Calculated properties

| formula | symmetry | theory | formation energy from the elements [eV/atom] |
|---|---|---|---|
| Zr3Bi2 | Pnma | r²SCAN+rVV10 | -0.5 |